First-principles data

According to r2SCAN with HSE06 band edges, Au replacing Ce in ceria (cerium dioxide) (remark: a lower state may be missing) has a lowest stable charge of -3 e.

At the DD-RSH-CAM level, a Re-for-Ca substitution (Re_Ca) in fluorite CaF2 (remark: a charge may not be stable; a further charge may be stable) shows a lowest stable charge of -5 e.

At the r2SCAN with HSE06 band edges level, a Cu interstitial defect (Cu_i) in zircon-type HfSiO4 (remark: a lower state may be missing; a further charge may be stable; the carriers may be the host's own) shows a lowest stable charge of -1 e.

At the HSE06 level, a P interstitial defect (P_i) in Zn3MgSe4 in P-43m (an ordered alloy) (remark: a lower state may be missing; this method missed its lab check) shows a lowest stable charge of -1 e.